Calculated properties

formula, space group, system, functional, remark, result, measured
"WSe2:As ([As] = 10^18 cm⁻³, growth temperature 1000 °C, anion share 0.1)", -, -, our DFT code (r2SCAN), an upper limit, log10 of the number of compensating elementary charges per cm³ 12, -
SbPO4, P21/m, Si on P's site, "the study of a defect (r2SCAN+rVV10, against HSE06's band edges, with one trapped carrier's self-interaction removed)", -, "defect formation energy (DFE) with E_F at the center of the band gap, under defect-favoring growth conditions 0.22 eV", -
PrYCo2I, P-6m2, -, DFT (PBEsol), 4f moments left out; the magnetic order is undecided, maximum atomic magnetic moment μ_max 0.31 μ_B; magnetization 0.00 T; absolute value of the spin polarization at E_F 0.0 %; energy gain of the FM state over the most stable alternative spin configuration -2 meV per magnetic atom, -
BaPtGe, P213, -, hybrid DFT (HSE06), -, computed band gap 0.00 eV, -
⅔ NC + ⅓ As on the C face of 3C-SiC(111), -, -, DFT (PBEsol), counted from the hydrogen-terminated face, induced surface stress -6.13 N/m, -
Sc2BBr2, R-3m, -, rev-vdW-DF2, -, formation enthalpy -1.13 eV/atom, -
"Si: silicon with 1 B added and 4 Si removed, in charge state −2, structure 209cd7", -, -, our DFT code (PBEsol), -, ΔE vs. initial structure -1.38 eV, -
Rb2SiF6 doped with tetravalent manganese and held at 4 GPa, -, -, our DFT code and PySCF (periodic CASCI), -, ²E doublet excited-state energy 1.804 eV; ⁴T_2 Stokes shift 0.411 eV; energy of the emitted photon 1.804 eV, -
Sr center in Ga30In6N36, -, -, HSE06 momentum matrix elements and transition energies, -, electron radiative capture coefficient 0.0949 10⁻¹³ cm³/s, -
CaHo2Ni2, C2/m, -, DFT (r2SCAN), -, density 6.98 g/cm³; total density of states (TDOS) at E_F 0.76 per eV per atom, -
LiLu2Os, Fm-3m, -, DFT (r2SCAN), -, formation enthalpy -0.30 eV/atom, -
CaSeO4, I41/a, -, DFT (r2SCAN), -, atomic volume 12.4 Å^3/atom, -
Ba2CuNiN2 (010), Pmmm, "different surface termination, without spin polarization", DFT (r2SCAN), -, surface energy 1.03 J m-2, -
MgSb2Te4, C2/m, -, r2SCAN+rVV10, -, atomic volume 32.6 Å^3/atom, -
matlockite-type bismuth oxybromide (001), -, -, r2SCAN+rVV10, -, semi-local DFT ionization potential (IP) 7.44 eV; χ (semilocal DFT) 4.90 eV, "BiOBr (P4/nmm): ionisation energy 5.94 eV (as-prepared powder, UPS)"
AgCd4, P-3m1, -, r2SCAN+rVV10, -, density 9.24 g/cm³; E_hull (compound itself excluded from the hull) 44 meV atom⁻¹; atomization energy per atom 1.70 eV/atom; total density of states (TDOS) at E_F 0.25 per eV per atom, -
rock-salt zirconium carbide, Fm-3m, -, DFT (PBE), -, density 6.57 g/cm³; atomization energy per atom 7.89 eV/atom; total density of states (TDOS) at E_F 0.15 per eV per atom, "density 6.46 g/cm³ (B1, directly measured density), cohesive energy 1530 kJ/mol (B1)"
Al2S3, Cc, -, HSE06+D3, -, formation enthalpy -1.20 eV/atom, "Al2S3 (P61): formation enthalpy -724 kJ/mol (single crystal, 298 K)"
matlockite-type lead fluoroiodide, -, -, vdW-DF-cx, -, density 7.53 g/cm³; E_hull (compound itself excluded from the hull) -19 meV atom⁻¹, -
hexagonal magnesium boron nitride, -, interstitial H, the study of a defect in DD-RSH-CAM (on r2SCAN+rVV10's structures), -, "DD-RSH-CAM donor level of H_i below the conduction band minimum 0.51 eV; defect acceptor level above the VBM (DD-RSH-CAM) 3.04 eV; min(E_T − E_V, E_C − E_T) for the deepest defect level in DD-RSH-CAM 0.51 eV", -
GeOF2 (010), Cmcm, -, r2SCAN+rVV10, -, IP 10.67 eV, -
Ni2AsTe2 (0001), P63mc, -, RPBE, -, carbon adsorption energy calculated with the RPBE functional 3.92 eV; RPBE-calculated adsorption energy E_ads for CH3 0.79 eV; ΔE(*C) − ΔE(*CH3) (GGA-RPBE) 3.13 eV, -
D022 NbPd3, I4/mmm, -, DFT (PBE), -, magnetization M 0.00 μ_B/atom, -
Si in Al43Ga5N48, -, -, HSE (32% exact exchange) with Kumagai-Oba charge correction, -, depth of the (+/−) level 0.0619 eV; U parameter of the defect centre -0.0141 eV; energy for optical ionization 1.82 eV, -